Relaxed structures from a DFT study of Co on Al's site in InAl3P4 (P-43m)

They can include metastable forms and reference structures, such as a clean host or a free molecule. Learned potentials proposed many of the starting structures, and made any amorphous part.

A periodic cell (Al17CoIn6P24, atomic moments summing to 1.8 μB), relaxed in r2SCAN with forces of up to 0.24 eV/Å left:
48
Lattice="-5.5794 -5.5794 5.5794 -5.5794 5.5794 5.5794 -5.5794 0 -11.1589" pbc="T T T"
P -7.032 -1.426 -9.691
Al -8.355 0.068 -8.38
P -7.015 1.601 -7.079
P -9.667 -1.435 -7.05
P -9.736 4.139 -6.998
Al -8.34 -2.785 -5.604
In -5.579 0.069 -5.626
Al -8.401 2.8 -5.554
In -11.157 -5.511 -5.539
In -11.169 -0.077 -5.545
P -7.007 -1.436 -4.164
P -9.73 -3.983 -4.079
P -12.591 -1.59 -4.069
P -9.724 1.424 -4.115
Co -11.161 -2.791 -2.789
Al -13.933 -0.055 -2.774
Al -8.39 -0.055 -2.805
Al -2.791 -0.003 -2.79
Al -11.162 2.794 -2.789
Al -5.612 2.787 -2.79
P -9.733 -1.592 -1.505
P -4.115 -1.467 -1.455
P -12.598 1.424 -1.463
P -7.07 1.43 -1.466
P -9.707 4.151 -1.47
P -7.009 -4.111 -1.445
Al -8.353 -2.8 0.016
In -11.145 -0.072 -0.035
In -5.59 -0.008 -0.013
Al -8.382 2.792 -0.013
P -9.703 1.426 1.429
P -4.156 1.466 1.445
P -9.707 -4.114 1.467
P -7.025 -1.459 1.461
P -12.65 -1.43 1.47
P -7.043 4.116 1.456
Al -5.553 -2.791 2.789
Al -8.371 -0.009 2.79
Al -13.965 0.068 2.797
Al -11.145 2.79 2.766
Al -5.598 2.786 2.814
P -7.035 -4.115 4.115
P -9.715 -1.464 4.117
P -7.038 1.421 4.156
Al -8.388 -2.803 5.566
In -11.149 -0.006 5.586
Al -8.359 2.791 5.596
P -9.674 1.43 7.047

A periodic cell (Al17CoIn6P24, atomic moments summing to 3.1 μB), relaxed in r2SCAN with forces of up to 0.18 eV/Å left:
48
Lattice="-5.5794 -5.5794 5.5794 -5.5794 5.5794 5.5794 -5.5794 0 -11.1589" pbc="T T T"
P -7.028 1.52 -7.095
P -9.718 4.141 -7.012
Al -8.371 -2.789 -5.576
In -5.571 0.032 -5.618
Al -8.371 2.79 -5.582
In -11.165 -5.549 -5.546
In -11.16 -0.042 -5.541
P -9.718 -4.057 -4.061
P -12.608 -1.518 -4.054
P -7.023 -1.434 -4.149
P -9.707 1.452 -4.123
Co -11.161 -2.797 -2.787
Al -13.95 -0.007 -2.783
Al -8.371 -0.006 -2.796
Al -2.791 0.002 -2.79
Al -11.162 2.791 -2.79
Al -5.582 2.79 -2.786
P -7.021 -4.122 -1.459
P -9.711 -1.52 -1.524
P -4.123 -1.459 -1.462
P -12.617 1.452 -1.454
P -7.042 1.453 -1.456
P -9.697 4.124 -1.463
Al -8.368 -2.79 -0.013
In -11.158 -0.041 -0.04
In -5.583 -0.004 -0.006
Al -8.369 2.789 0.002
P -9.707 1.432 1.434
P -9.704 -4.117 1.452
P -12.619 -1.454 1.455
P -7.039 -1.454 1.451
P -1.463 -1.451 1.461
P -4.143 1.456 1.46
P -7.035 4.124 1.462
Al -5.581 -2.791 2.786
Al -13.95 0.013 2.787
Al -8.371 -0.004 2.79
Al -2.793 0.013 2.792
Al -11.156 2.789 2.768
Al -5.587 2.788 2.812
P -7.038 -4.117 4.13
P -9.699 -1.459 4.127
P -4.123 -1.457 4.123
P -7.036 1.43 4.148
Al -8.372 -2.791 5.596
In -11.155 -0.004 5.579
Al -8.371 2.788 5.58
P -9.701 1.451 7.037

A periodic cell (Al17CoIn6P24, charge +2, atomic moments summing to 1.7 μB), relaxed in r2SCAN with forces of up to 0.15 eV/Å left:
48
Lattice="-5.5794 -5.5794 5.5794 -5.5794 5.5794 5.5794 -5.5794 0 -11.1589" pbc="T T T"
P -7.05 -1.449 -9.678
P -7.038 1.615 -7.164
P -9.701 -1.45 -7.029
P -9.754 4.17 -6.975
Al -8.336 -2.751 -5.595
In -5.513 0.064 -5.647
Al -8.405 2.828 -5.565
In -11.15 -0.071 -5.516
P -6.992 -1.407 -4.184
P -9.713 1.446 -4.128
P -9.706 -3.96 -3.983
P -12.615 -1.584 -3.968
Co -11.163 -2.806 -2.791
Al -8.34 0.003 -2.843
Al -2.786 -0.002 -2.791
Al -11.162 2.791 -2.788
Al -5.585 2.785 -2.78
Al -13.985 0.004 -2.737
P -9.712 -1.59 -1.608
P -6.992 -4.111 -1.479
P -4.106 -1.467 -1.469
P -7.047 1.442 -1.464
P -9.691 4.127 -1.481
P -12.612 1.446 -1.448
In -11.169 -0.074 -0.065
Al -8.328 -2.822 -0.019
In -5.584 -0.019 -0.024
Al -8.364 2.784 -0.008
In -0.066 0.06 0.062
P -9.694 -4.093 1.448
P -7.035 -1.459 1.438
P -9.685 1.399 1.406
P -12.62 -1.449 1.451
P -4.168 1.465 1.48
P -7.046 4.115 1.467
Al -11.122 2.787 2.736
Al -5.577 -2.792 2.778
Al -13.916 0.008 2.817
Al -8.372 -0.037 2.789
Al -2.821 0.009 2.765
Al -5.623 2.784 2.843
P -7.045 -4.089 4.134
P -9.704 -1.466 4.139
P -7.058 1.395 4.175
Al -8.411 -2.821 5.6
In -11.153 -0.017 5.592
Al -8.375 2.781 5.59
P -9.698 1.442 7.043

A periodic cell (Al17CoIn6P24, charge +2, atomic moments summing to 3 μB), relaxed in r2SCAN with forces of up to 0.27 eV/Å left:
48
Lattice="-5.5794 -5.5794 5.5794 -5.5794 5.5794 5.5794 -5.5794 0 -11.1589" pbc="T T T"
P -7.032 -1.439 -9.689
P -9.669 -1.442 -7.052
P -7.005 1.628 -7.091
Al -8.32 -2.769 -5.613
In -11.144 -0.069 -5.558
In -5.538 0.052 -5.62
Al -8.423 2.817 -5.544
P -7.005 -1.429 -4.164
P -9.739 -3.955 -4.054
P -9.717 1.425 -4.109
P -12.597 -1.59 -4.041
Co -11.163 -2.793 -2.79
Al -13.956 -0.043 -2.764
Al -8.37 -0.041 -2.812
Al -2.789 -0.026 -2.79
Al -11.162 2.789 -2.79
Al -5.613 2.786 -2.777
P -7.015 -4.097 -1.462
P -9.73 -1.587 -1.529
P -12.609 1.427 -1.468
P -7.065 1.431 -1.46
P -9.705 4.135 -1.469
P -4.113 -1.466 -1.45
Al -8.346 -2.799 0.02
In -11.172 -0.066 -0.025
In -5.58 -0.011 -0.006
Al -8.375 2.782 -0.006
P -9.698 1.414 1.42
P -7.041 4.117 1.45
P -9.699 -4.098 1.478
P -7.028 -1.456 1.458
P -12.653 -1.435 1.473
P -4.144 1.48 1.464
Al -5.555 -2.792 2.773
Al -13.954 0.036 2.82
Al -8.371 -0.016 2.787
Al -2.783 0.035 2.761
Al -11.127 2.788 2.761
Al -5.613 2.785 2.819
P -7.041 -4.098 4.103
P -9.712 -1.46 4.115
P -7.045 1.409 4.162
P -4.165 4.148 4.165
In -5.62 -5.524 5.61
Al -8.394 -2.801 5.552
In -11.155 -0.014 5.577
Al -8.364 2.783 5.589
P -9.677 1.433 7.042

A periodic cell (Al17CoIn6P24, charge +4), relaxed in r2SCAN:
48
Lattice="-5.5794 -5.5794 5.5794 -5.5794 5.5794 5.5794 -5.5794 0 -11.1589" pbc="T T T"
P -7.038 -1.458 -9.682
P -6.977 1.644 -7.182
Al -8.377 -2.724 -5.579
In -5.517 0.011 -5.577
Al -8.383 2.854 -5.56
In -11.139 -0.018 -5.543
P -7.03 -1.406 -4.136
P -9.708 1.476 -4.133
P -12.54 -1.561 -3.97
P -9.787 -3.928 -3.943
Co -11.175 -2.771 -2.774
Al -8.378 0.015 -2.825
Al -2.793 0.005 -2.783
Al -11.169 2.792 -2.777
Al -13.964 0.013 -2.737
Al -5.601 2.799 -2.747
P -9.799 -1.565 -1.588
P -7.046 -4.088 -1.468
P -9.717 4.119 -1.456
P -4.098 -1.455 -1.45
P -12.638 1.477 -1.426
P -7.065 1.45 -1.445
Al -8.38 -2.801 -0.006
In -11.2 -0.019 -0.023
In -5.597 -0.014 -0.013
In -0.072 0.012 0.021
Al -8.387 2.784 0.006
P -7.049 -1.458 1.432
P -9.692 1.416 1.444
P -9.722 -4.074 1.472
P -12.626 -1.423 1.479
P -4.126 1.488 1.493
P -7.07 4.127 1.461
Al -5.573 -2.776 2.764
Al -8.378 -0.05 2.8
Al -2.791 -0.012 2.754
Al -11.133 2.789 2.774
Al -5.635 2.786 2.819
Al -13.963 -0.009 2.85
P -7.032 -4.072 4.123
P -4.131 -1.424 4.125
P -9.698 -1.467 4.16
P -7.072 1.417 4.156
Al -8.372 -2.804 5.609
In -11.156 -0.014 5.598
Al -8.37 2.784 5.597
P -9.694 1.447 7.042
P -9.734 -1.413 9.732

A periodic cell (Al17CoIn6P24, charge +4, atomic moments summing to 1.3 μB), relaxed in r2SCAN:
48
Lattice="-5.5794 -5.5794 5.5794 -5.5794 5.5794 5.5794 -5.5794 0 -11.1589" pbc="T T T"
P -6.964 1.617 -7.17
P -9.727 4.149 -7.001
Al -8.36 -2.733 -5.598
In -11.13 -0.029 -5.583
In -5.516 0.028 -5.616
Al -8.383 2.837 -5.57
P -7.021 -1.428 -4.145
P -9.705 1.447 -4.133
P -12.606 4.121 -4.114
P -9.778 -3.953 -3.955
P -12.553 -1.595 -3.952
Co -11.164 -2.782 -2.786
Al -8.366 0.001 -2.836
Al -2.78 -0.01 -2.79
Al -11.161 2.786 -2.789
Al -5.596 2.781 -2.757
Al -13.968 0.006 -2.734
P -9.783 -1.583 -1.606
P -7.016 -4.104 -1.476
P -4.1 -1.461 -1.459
P -7.073 1.436 -1.454
P -9.707 4.11 -1.459
P -12.631 1.46 -1.442
Al -8.368 -2.827 -0.021
In -11.196 -0.029 -0.01
In -5.572 -0.015 -0.027
In -0.061 0.025 0.016
Al -8.374 2.776 0.01
P -7.058 -1.466 1.432
P -9.691 1.409 1.428
P -9.709 -4.097 1.474
P -12.634 -1.442 1.477
P -4.137 1.478 1.482
P -7.051 4.117 1.458
Al -5.563 -2.793 2.747
Al -2.777 -0.001 2.739
Al -8.379 -0.033 2.785
Al -11.119 2.787 2.761
Al -5.616 2.788 2.822
Al -13.948 -0.007 2.852
P -7.019 -4.091 4.109
P -9.696 -1.468 4.142
P -4.115 -1.438 4.102
P -7.06 1.405 4.149
Al -8.373 -2.829 5.564
In -11.153 -0.026 5.593
Al -8.362 2.781 5.578
P -9.675 1.44 7.027

A periodic cell (Al17CoIn6P24, charge -2, atomic moments summing to 1.8 μB), relaxed in r2SCAN:
48
Lattice="-5.5794 -5.5794 5.5794 -5.5794 5.5794 5.5794 -5.5794 0 -11.1589" pbc="T T T"
P -7.04 -1.427 -9.689
Al -8.369 0.027 -8.308
P -7.044 1.505 -7.057
P -9.704 -1.471 -7.016
Al -8.364 -2.834 -5.564
In -5.636 0.032 -5.617
Al -8.373 2.745 -5.595
In -11.106 -5.551 -5.549
In -11.195 -0.058 -5.518
P -9.69 -4.083 -4.108
P -7.037 -1.454 -4.118
P -9.712 1.45 -4.108
P -12.56 -1.529 -4.044
Co -11.16 -2.904 -2.801
Al -5.591 -2.787 -2.795
Al -13.907 -0.041 -2.826
Al -8.417 -0.042 -2.751
Al -2.792 0.02 -2.788
Al -11.16 2.787 -2.79
P -7.042 -4.118 -1.453
P -9.765 -1.536 -1.537
P -4.13 -1.444 -1.452
P -12.606 1.45 -1.473
P -7.05 1.469 -1.465
P -9.7 4.151 -1.468
In -11.122 -0.058 -0.066
Al -8.41 -2.737 -0.041
In -5.593 0.019 0.006
Al -8.386 2.806 -0.006
P -9.703 -4.125 1.438
P -12.612 -1.469 1.438
P -9.722 1.458 1.444
P -7.044 -1.452 1.463
P -4.119 1.46 1.456
P -7.033 4.137 1.454
Al -13.948 0.025 2.732
Al -11.16 -2.788 2.773
Al -5.583 -2.786 2.809
Al -8.37 0.028 2.79
Al -5.574 2.79 2.795
P -7.041 -4.122 4.144
P -9.697 -1.452 4.117
P -7.023 1.458 4.14
P -4.124 4.12 4.117
Al -8.334 -2.736 5.623
In -11.147 0.018 5.573
Al -8.358 2.808 5.59
P -9.695 1.47 7.047

A periodic cell (Al17CoIn6P24, charge -4), relaxed in r2SCAN:
48
Lattice="-5.5794 -5.5794 5.5794 -5.5794 5.5794 5.5794 -5.5794 0 -11.1589" pbc="T T T"
P -7.014 -1.44 -9.71
Al -8.3 0.043 -8.289
P -6.916 1.577 -7.174
P -9.68 -1.472 -7.023
Al -8.304 2.688 -5.656
In -5.699 0.035 -5.648
Al -8.418 -2.89 -5.522
In -11.222 -0.097 -5.509
P -7.057 -1.484 -4.113
P -9.695 1.425 -4.14
P -9.801 -4.01 -4.008
P -12.489 -1.618 -4.005
Al -13.849 -0.081 -2.862
Co -11.149 -2.817 -2.8
Al -5.607 -2.793 -2.795
Al -2.786 0.021 -2.797
Al -11.152 2.749 -2.8
Al -8.451 -0.08 -2.736
P -9.808 -1.613 -1.59
P -7.05 -4.131 -1.459
P -15.246 -1.486 -1.486
P -4.126 -1.45 -1.461
P -12.605 1.424 -1.459
P -7.045 1.459 -1.464
P -9.708 4.135 -1.466
Al -8.441 -2.735 -0.062
In -11.079 -0.094 -0.088
In -16.605 0.034 0.046
In -5.582 0.019 0.008
Al -8.383 2.809 -0.013
P -9.717 -4.139 1.433
P -12.621 -1.471 1.425
P -4.096 1.448 1.445
P -7.021 4.134 1.448
P -7.039 -1.455 1.463
P -9.716 1.471 1.456
Al -14.002 0.039 2.695
Al -11.165 -2.78 2.759
Al -5.561 -2.782 2.806
Al -8.361 0.037 2.785
Al -5.542 2.785 2.78
P -7.01 -4.142 4.129
P -9.683 -1.458 4.104
P -7.008 1.473 4.114
Al -8.28 -2.737 5.626
In -11.144 0.018 5.553
Al -8.343 2.808 5.582
P -9.683 1.455 7.03

A periodic cell (Al17CoIn6P24, charge -3, atomic moments summing to 1.3 μB), relaxed in r2SCAN:
48
Lattice="-5.5794 -5.5794 5.5794 -5.5794 5.5794 5.5794 -5.5794 0 -11.1589" pbc="T T T"
P -7.027 -1.428 -9.696
Al -8.335 0.05 -8.307
P -6.979 1.549 -7.117
P -9.681 -1.464 -7.017
P -9.684 4.103 -7.044
In -5.67 0.048 -5.626
Al -8.347 2.704 -5.618
Al -8.394 -2.874 -5.541
In -11.212 -0.086 -5.523
P -9.768 -4.038 -4.055
P -7.054 -1.467 -4.122
P -9.715 1.419 -4.118
P -12.553 -1.566 -4.043
Co -11.152 -2.805 -2.789
Al -5.602 -2.778 -2.79
Al -13.893 -0.063 -2.836
Al -2.792 0.03 -2.79
Al -11.16 2.765 -2.79
Al -8.423 -0.061 -2.741
P -7.049 -4.12 -1.452
P -9.765 -1.558 -1.528
P -4.119 -1.447 -1.455
P -12.606 1.423 -1.461
P -7.053 1.47 -1.453
P -9.714 4.153 -1.464
In -11.105 -0.075 -0.055
Al -8.407 -2.728 -0.035
In -16.653 0.04 0.035
In -5.589 0.013 0.004
Al -8.401 2.811 -0.006
P -9.71 -4.123 1.433
P -12.635 -1.461 1.431
P -4.118 1.459 1.449
P -7.028 -1.446 1.481
P -9.718 1.47 1.466
P -7.041 4.134 1.455
Al -13.985 0.049 2.72
Al -11.178 -2.782 2.76
Al -5.568 -2.782 2.82
Al -8.374 0.025 2.796
Al -5.563 2.796 2.792
P -7.033 -4.125 4.145
P -9.718 -1.453 4.107
P -7.022 1.464 4.125
Al -8.328 -2.732 5.616
In -11.153 0.018 5.573
Al -8.344 2.808 5.59
P -9.689 1.469 7.04

A periodic cell (Al17CoIn6P24, charge -1, atomic moments summing to 2.5 μB), relaxed in r2SCAN:
48
Lattice="-5.5794 -5.5794 5.5794 -5.5794 5.5794 5.5794 -5.5794 0 -11.1589" pbc="T T T"
Al -8.365 0.013 -8.336
P -7.022 1.488 -7.071
P -9.7 -1.466 -7.02
In -11.125 -5.563 -5.555
Al -8.377 -2.822 -5.558
In -11.181 -0.031 -5.552
In -5.614 0.018 -5.609
Al -8.363 2.76 -5.598
P -9.724 -4.091 -4.087
P -12.601 -1.485 -4.087
P -7.035 -1.458 -4.121
P -9.709 1.451 -4.122
Co -11.163 -2.788 -2.789
Al -5.588 -2.793 -2.789
Al -13.933 -0.015 -2.803
Al -8.386 -0.014 -2.776
Al -2.792 0.008 -2.789
Al -11.16 2.79 -2.79
P -7.042 -4.128 -1.451
P -9.719 -1.488 -1.494
P -4.125 -1.455 -1.454
P -12.612 1.453 -1.458
P -7.034 1.461 -1.462
P -9.7 4.135 -1.461
Al -8.387 -2.764 -0.019
In -11.137 -0.031 -0.032
In -5.587 0.001 0.004
Al -8.375 2.793 -0.006
P -9.701 -4.13 1.44
P -12.617 -1.463 1.443
P -7.039 -1.46 1.464
P -1.461 -1.442 1.461
P -9.709 1.456 1.452
P -4.12 1.453 1.453
P -7.037 4.128 1.453
Al -11.158 -2.791 2.771
Al -5.584 -2.789 2.809
Al -13.957 0.015 2.755
Al -8.37 0.009 2.79
Al -5.578 2.786 2.788
P -7.04 -4.129 4.139
P -9.701 -1.461 4.114
P -7.034 1.458 4.13
P -4.126 4.118 4.119
Al -8.354 -2.764 5.599
In -11.151 0.001 5.574
Al -8.367 2.793 5.589
P -9.707 1.461 7.046

A periodic cell (Al17CoIn6P24, charge +1, atomic moments summing to 1 μB), relaxed in r2SCAN with forces of up to 0.21 eV/Å left:
48
Lattice="-5.5794 -5.5794 5.5794 -5.5794 5.5794 5.5794 -5.5794 0 -11.1589" pbc="T T T"
P -7.051 -1.439 -9.683
P -7.028 1.598 -7.147
P -9.699 -1.45 -7.028
P -9.755 4.165 -6.979
In -5.544 0.075 -5.662
Al -8.341 -2.758 -5.581
Al -8.4 2.824 -5.575
In -11.194 -5.504 -5.501
In -11.163 -0.071 -5.519
P -6.988 -1.412 -4.181
P -9.714 1.446 -4.13
P -9.718 -3.982 -4.003
P -12.597 -1.58 -3.976
Co -11.164 -2.801 -2.79
Al -8.35 -0.007 -2.845
Al -2.79 0.004 -2.79
Al -11.162 2.799 -2.789
Al -5.584 2.783 -2.785
Al -13.972 -0.007 -2.736
P -9.727 -1.588 -1.603
P -6.983 -4.123 -1.467
P -4.111 -1.466 -1.467
P -7.056 1.44 -1.469
P -9.689 4.137 -1.477
P -12.61 1.447 -1.447
In -11.156 -0.072 -0.066
Al -8.341 -2.826 -0.027
In -5.591 -0.016 -0.023
Al -8.37 2.786 -0.007
P -9.698 -4.107 1.443
P -7.042 -1.464 1.435
P -9.695 1.403 1.412
P -12.62 -1.447 1.45
P -4.181 1.454 1.467
P -7.046 4.116 1.466
Al -11.129 2.789 2.744
Al -5.58 -2.796 2.784
Al -13.921 0.027 2.809
Al -8.37 -0.025 2.789
Al -2.818 0.028 2.771
Al -5.614 2.789 2.835
P -7.043 -4.105 4.14
P -9.697 -1.468 4.141
P -7.046 1.404 4.17
Al -8.4 -2.825 5.609
In -11.147 -0.015 5.596
Al -8.371 2.785 5.589
P -9.688 1.441 7.049

A periodic cell (Al17CoIn6P24, charge +1, atomic moments summing to 2.4 μB), relaxed in r2SCAN with forces of up to 0.21 eV/Å left:
48
Lattice="-5.5794 -5.5794 5.5794 -5.5794 5.5794 5.5794 -5.5794 0 -11.1589" pbc="T T T"
P -7.036 -1.434 -9.689
P -7.031 1.613 -7.096
P -9.673 -1.439 -7.05
P -9.737 4.146 -6.993
Al -8.333 -2.772 -5.616
In -5.546 0.064 -5.62
In -11.189 -5.52 -5.547
In -11.151 -0.074 -5.543
Al -8.408 2.814 -5.542
P -7.009 -1.428 -4.169
P -9.717 -3.969 -4.062
P -12.613 -1.596 -4.05
P -9.722 1.428 -4.114
Co -11.162 -2.796 -2.79
Al -13.95 -0.035 -2.764
Al -8.373 -0.035 -2.812
Al -2.789 -0.009 -2.79
Al -11.161 2.794 -2.79
Al -5.607 2.788 -2.781
P -7.01 -4.105 -1.455
P -9.715 -1.594 -1.522
P -4.113 -1.468 -1.459
P -12.599 1.429 -1.464
P -7.06 1.43 -1.462
P -9.703 4.143 -1.471
Al -8.339 -2.806 0.021
In -11.164 -0.069 -0.037
In -5.583 -0.012 -0.014
Al -8.373 2.788 -0.011
P -9.696 1.415 1.419
P -9.704 -4.104 1.469
P -7.024 -1.455 1.459
P -12.645 -1.435 1.472
P -4.154 1.471 1.455
P -7.042 4.114 1.459
Al -5.556 -2.79 2.779
Al -8.372 -0.018 2.79
Al -2.787 0.05 2.767
Al -13.954 0.05 2.81
Al -11.137 2.786 2.757
Al -5.606 2.781 2.824
P -7.035 -4.104 4.111
P -9.715 -1.461 4.119
P -7.047 1.41 4.166
Al -8.402 -2.809 5.559
In -11.155 -0.009 5.585
Al -8.368 2.786 5.595
P -9.682 1.429 7.044

A periodic cell (Al17CoIn6P24, charge +1, atomic moments summing to 3.7 μB), relaxed in r2SCAN with forces of up to 0.17 eV/Å left:
48
Lattice="-5.5794 -5.5794 5.5794 -5.5794 5.5794 5.5794 -5.5794 0 -11.1589" pbc="T T T"
P -7.038 -1.46 -9.696
P -6.988 1.529 -7.096
P -9.712 4.135 -7.02
Al -8.369 -2.774 -5.581
In -11.153 -0.021 -5.562
In -5.557 0.007 -5.597
Al -8.372 2.806 -5.577
P -9.759 -4.046 -4.057
P -12.581 -1.513 -4.056
P -7.031 -1.442 -4.14
P -9.699 1.451 -4.129
Co -11.163 -2.794 -2.788
Al -13.952 -0.004 -2.779
Al -8.369 -0.004 -2.8
Al -2.789 -0.004 -2.79
Al -11.161 2.782 -2.79
Al -5.588 2.789 -2.777
P -7.031 -4.116 -1.47
P -9.74 -1.514 -1.521
P -4.118 -1.459 -1.461
P -7.042 1.445 -1.451
P -9.701 4.116 -1.464
P -12.624 1.453 -1.449
Al -8.367 -2.795 -0.008
In -11.164 -0.019 -0.019
In -5.575 -0.007 -0.003
In -0.022 0.007 0.013
Al -8.365 2.786 0.004
P -7.039 -1.454 1.446
P -9.697 1.436 1.441
P -9.708 -4.109 1.456
P -12.618 -1.447 1.459
P -4.132 1.462 1.471
P -7.038 4.125 1.459
Al -5.575 -2.791 2.775
Al -13.954 0.002 2.799
Al -8.37 -0.011 2.79
Al -2.788 0 2.78
Al -11.148 2.789 2.771
Al -5.595 2.788 2.809
P -7.034 -4.108 4.126
P -9.7 -1.457 4.131
P -4.124 -1.453 4.121
P -7.044 1.434 4.141
Al -8.374 -2.796 5.588
In -11.164 -0.006 5.574
Al -8.375 2.784 5.578
P -9.701 1.444 7.031

A periodic cell (Al17CoIn6P24, charge +3, atomic moments summing to 0.7 μB), relaxed in r2SCAN with forces of up to 0.12 eV/Å left:
48
Lattice="-5.5794 -5.5794 5.5794 -5.5794 5.5794 5.5794 -5.5794 0 -11.1589" pbc="T T T"
P -7.039 -1.463 -9.692
P -6.969 1.611 -7.174
Al -8.369 -2.733 -5.586
In -11.138 -0.028 -5.559
In -5.519 0.02 -5.606
Al -8.374 2.843 -5.572
P -7.019 -1.421 -4.153
P -9.704 1.461 -4.143
P -9.783 -3.959 -3.971
P -12.537 -1.582 -3.979
Co -11.165 -2.785 -2.783
Al -8.365 0.009 -2.843
Al -2.787 -0.007 -2.791
Al -11.162 2.789 -2.788
Al -5.591 2.79 -2.76
Al -13.955 0.006 -2.739
P -9.783 -1.585 -1.599
P -7.022 -4.106 -1.473
P -4.104 -1.465 -1.466
P -7.057 1.436 -1.458
P -9.702 4.113 -1.465
P -15.303 -1.424 -1.428
P -12.625 1.464 -1.434
Al -8.364 -2.83 -0.006
In -11.184 -0.028 -0.025
In -5.587 -0.025 -0.023
In -0.059 0.017 0.022
Al -8.365 2.78 0.001
P -7.046 -1.465 1.427
P -9.682 1.41 1.428
P -9.716 -4.098 1.464
P -12.623 -1.436 1.468
P -4.139 1.471 1.475
P -7.048 4.118 1.462
Al -2.79 -0.002 2.744
Al -5.568 -2.79 2.757
Al -13.951 -0.001 2.841
Al -8.37 -0.043 2.79
Al -11.13 2.781 2.756
Al -5.616 2.781 2.821
P -7.024 -4.095 4.115
P -9.69 -1.471 4.147
P -4.121 -1.439 4.115
P -7.061 1.41 4.152
Al -8.374 -2.829 5.589
In -11.151 -0.023 5.59
Al -8.374 2.777 5.582
P -9.685 1.432 7.036

A periodic cell (Al17CoIn6P24, charge +3, atomic moments summing to 2.2 μB), relaxed in r2SCAN with forces of up to 0.21 eV/Å left:
48
Lattice="-5.5794 -5.5794 5.5794 -5.5794 5.5794 5.5794 -5.5794 0 -11.1589" pbc="T T T"
P -7.042 -1.45 -9.681
P -7.03 1.626 -7.164
P -9.694 -1.455 -7.038
P -9.761 4.173 -6.975
In -5.51 0.066 -5.656
Al -8.324 -2.751 -5.592
Al -8.418 2.83 -5.57
In -11.14 -0.071 -5.54
P -6.988 -1.406 -4.176
P -9.71 1.44 -4.121
P -9.71 -3.954 -3.972
P -12.608 -1.588 -3.945
Co -11.163 -2.802 -2.793
Al -8.34 -0.004 -2.839
Al -2.785 -0.013 -2.789
Al -11.162 2.789 -2.789
Al -5.59 2.781 -2.774
Al -13.99 -0.001 -2.734
P -9.724 -1.585 -1.618
P -6.992 -4.109 -1.48
P -4.105 -1.464 -1.459
P -12.62 1.448 -1.455
P -7.057 1.442 -1.46
P -9.695 4.123 -1.474
In -11.179 -0.071 -0.052
Al -8.341 -2.82 -0.025
In -5.578 -0.016 -0.018
Al -8.371 2.779 -0.001
In -0.069 0.067 0.065
P -7.047 -1.461 1.436
P -9.693 1.398 1.407
P -9.692 -4.091 1.46
P -12.63 -1.451 1.456
P -4.163 1.474 1.484
P -7.048 4.116 1.46
Al -11.112 2.789 2.746
Al -5.578 -2.796 2.767
Al -13.917 -0.003 2.829
Al -8.374 -0.029 2.784
Al -2.813 0 2.756
Al -5.625 2.79 2.838
P -7.042 -4.089 4.125
P -9.699 -1.464 4.136
P -7.053 1.393 4.172
Al -8.399 -2.82 5.583
In -11.152 -0.024 5.589
Al -8.367 2.782 5.585
P -9.688 1.447 7.039

A periodic cell (Al35CoIn12P48, atomic moments summing to 1.8 μB), relaxed in r2SCAN:
96
Lattice="5.5794 11.1589 5.5794 5.5794 5.5794 -11.1589 -5.5794 11.1589 -5.5794" pbc="T T T"
P 1.446 18.304 -15.23
Al 2.775 22.263 -13.952
Al 2.788 11.161 -13.946
Al 0.002 13.97 -13.947
Al 2.777 16.778 -13.94
P 4.12 12.613 -12.608
P 1.448 15.307 -12.609
P 4.103 23.757 -12.619
Al 2.783 8.38 -11.165
In -0.003 11.179 -11.165
Al 2.783 13.952 -11.161
In -0.018 16.8 -11.19
In 5.585 5.655 -11.12
In 5.558 11.123 -11.133
Al 2.802 19.518 -11.146
P 4.162 9.603 -9.666
P 1.473 12.602 -9.695
P 7.038 12.59 -9.696
P -1.452 15.302 -9.72
P 4.131 15.273 -9.705
P 1.464 18.189 -9.691
P 4.133 20.868 -9.702
P 7.042 23.791 -9.694
Al 2.807 5.625 -8.372
Co 5.58 8.364 -8.369
Al 2.809 11.11 -8.378
Al 5.583 13.93 -8.37
Al 0.007 13.955 -8.38
Al 2.795 16.723 -8.369
Al 8.368 16.73 -8.368
Al 0.006 19.528 -8.366
Al 5.58 19.526 -8.369
Al 2.794 22.316 -8.37
P 4.149 7.139 -7.075
P 7.016 9.585 -7.076
P 1.443 9.704 -7.032
P -1.461 12.623 -7.048
P 4.125 12.593 -7.047
P 1.462 15.274 -7.03
P 7.033 15.277 -7.034
P 4.113 18.199 -7.041
P 1.456 20.868 -7.032
P 7.026 20.87 -7.038
P 4.115 23.793 -7.045
Al 2.787 2.805 -5.585
In -0.003 5.592 -5.585
Al -2.793 8.385 -5.575
Al 2.783 8.376 -5.577
In 5.593 11.108 -5.62
In -0.003 11.173 -5.582
Al 2.799 13.931 -5.582
Al -2.784 13.963 -5.588
Al 8.375 13.952 -5.579
In 0.011 16.748 -5.58
In 5.576 16.743 -5.587
Al 2.789 19.533 -5.577
P 1.454 7.041 -4.12
P -1.466 9.728 -4.122
P 4.132 9.7 -4.124
P 1.466 12.61 -4.118
P 7.04 12.598 -4.141
P -1.433 15.278 -4.132
P 4.128 15.281 -4.132
P 9.709 15.308 -4.125
P 1.46 18.204 -4.112
P 7.028 18.204 -4.13
P 4.124 20.873 -4.131
Al -0.001 2.796 -2.796
Al 2.787 5.58 -2.792
Al -0.006 8.376 -2.785
Al 2.797 11.149 -2.788
Al 0.014 13.947 -2.786
Al 5.587 13.947 -2.802
Al 2.791 16.733 -2.79
Al -0.01 19.531 -2.778
Al 5.572 19.533 -2.792
Al 2.786 22.32 -2.793
P 1.45 4.131 -1.459
P 4.124 7.034 -1.462
P 4.122 12.622 -1.462
P 7.044 15.304 -1.469
P 4.112 18.205 -1.461
P 1.462 9.695 -1.449
P -1.441 12.62 -1.449
P 1.457 15.289 -1.448
P 1.441 20.891 -1.433
Al 2.79 8.351 0.006
In 0.01 11.155 0.005
In 5.576 11.165 0
Al 2.794 13.952 0.002
In 0.006 16.754 0.006
P 4.122 9.7 1.454
P 1.464 12.617 1.46
P 7.037 12.622 1.453
P 4.124 15.293 1.45
P 4.114 12.625 4.112
